First-principles data

With vdW-DF-cx, we obtain for orthorhombic HfZrTi2O8 (Pmmm) (remark: doubtful: it includes the strain energy of another functional's geometry) an alloy formation enthalpy from the Pmmm parent compounds HfTiO4 and ZrTiO4 of 0.254 meV atom⁻¹.